DFT results

r2SCAN-D4//ωB97X-D3(BJ) run on gas-phase dissociative ionization e⁻ + GeMe(CF3) → GeMe + CF3⁺ + 2 e⁻ (remark: not checked against measurements) finished: Eth (thermochemical, 0 K) = 11.73 eV
r2SCAN molecular dynamics run on initially bare TiN(100), then modified (added Cl: 11.2 per nm²), recoil ejection of Cl from the surface, kick along the outward normal to the Cl atom, which has 1 Cl-Ti bond to the surface and is outermost, 0.71 nm² cell at 0 K (remark: not checked against measurements; the fragment may still share charge with the slab where its flight was stopped; from the kinematics of one elastic head-on hit from behind, so not a sputtering threshold) finished: minimum He projectile energy E_min for the threshold recoil = 9.04 eV, minimum Ne projectile energy E_min for the threshold recoil = 3.57 eV, minimum Ar projectile energy E_min for the threshold recoil = 3.31 eV, minimum Kr projectile energy E_min for the threshold recoil = 3.95 eV, minimum Xe projectile energy E_min for the threshold recoil = 4.92 eV, electron energy Ee required to produce the threshold recoil in a head-on elastic collision = 50.7 keV
r²SCAN run on amorphous In-Ga-Zn-O (In:Ga:Zn = 1:2:1), Ga atom (neighbours O at 1.84, 1.85 and 1.91 Å; nearest metal Zn at 2.71 Å; 1.87 Å from the defect) with the most spin in its sphere at an O vacancy (charge +1; the missing O was bonded to 2 In and 1 Ga; nearest metals Ga at 1.9 Å, In at 2.2 Å, In at 2.3 Å, Zn at 2.9 Å and In at 3.7 Å) (remark: not checked against measurements; a learned potential made the glass; this method's Ga and In couplings were 30 to 70% too small in two measured radicals; the isotropic part lacks core polarization; this form is never the stable one in HSE06) finished: isotropic average Tr(A)/3 of the ⁶⁹Ga hyperfine tensor = 1623 MHz, ⁶⁹Ga hyperfine tensor principal component with the smallest absolute value = 1564 MHz, ⁶⁹Ga HFC tensor principal value of intermediate magnitude = 1567 MHz, largest-magnitude principal value of the ⁶⁹Ga hyperfine tensor = 1738 MHz
r2SCAN+rVV10 run on a-SiO₂ with a surface OH coverage of 4.1 per nm², reaction O-H* + Hf(OiPr)4 → O-Hf(OiPr)3* + iPrOH (Hf(OiPr)4 = tetraisopropoxohafnium), slab cell with a surface area of 1.45 nm² (remark: one patch of a glass that a learned potential made; the slab has a lower form) finished: H–O separation at the saddle point for the bond that forms = 1.31 Å, Hf–O separation at the saddle point for the bond that forms = 2.34 Å, dTS(O–H) of the bond cleaved in the reaction = 1.12 Å, dTS(Hf–O) of the bond cleaved in the reaction = 2.19 Å, lower bound on ν_imag of the transition state = 239 cm⁻¹, zero-point energy correction to the transition-state energy relative to the separated reactants = 0.00 eV
r2SCAN + T-matrix and Boltzmann transport run on elemental silicon-I, substitutional tellurium, charge state +2, free-carrier scattering neglected, defect concentration 1 × 10²⁰ cm⁻³ (remark: this method missed its lab check on dopants that give free carriers) finished: κL (300 K, defect mass perturbation only) = 73.3 W/(m K), lattice thermal conductivity at 300 K with defect scattering from force-constant changes only = 134 W/(m K)
HSE06 + transition-state theory with r2SCAN prefactors run on V_O in amorphous In-Ga-Zn-O (In:Ga:Zn = 2:3:1 at. ratio), 174-atom model no. 1 (remark: a learned potential made the glass; not checked against measurements) finished: log10 D (cm²/s) at 100 °C, q = +2 = -23.7, log10 D (cm²/s) at 200 °C, q = +2 = -18.9, log10 D (cm²/s) at 300 °C, q = +2 = -15.7, log10 D (cm²/s) at 400 °C, q = +2 = -13.6
HSE run on 4H-carborundum, fluorine–fluorine complex (Fᵢ–Fᵢ), 4H polytype, charge -1, spin 1/2, about Cs symmetry, nucleus: F with 1 Si at 1.70 Å, part of the defect, 2.21 Å from the atom with the most spin, mean of 2 alike (remark: this charge is never the stable one; in a test radical the isotropic part was over 25% off the all-electron value) finished: ¹⁹F isotropic hyperfine interaction A_iso = 316 MHz, anisotropic hf coupling A_aniso of ¹⁹F (A∥ = A_iso + 2A_aniso) = 72.1 MHz
HSE06 on r2SCAN+rVV10 geometries run on a free-standing (100) film of 6 cation layers cut from brookite (Pbca) TiO2, indexed on a 9.2 × 5.4 × 5.1 Å cell, with 1 H2O taken up on each face per 28 Å² cell (remark: not checked against measurements; sensitive to the arrangement of H) finished: magnitude of the vacuum potential step across the slab = 0.00 eV, shift in bulk-based ionization potential from the bare-slab value (averaged over both surfaces) = -0.59 eV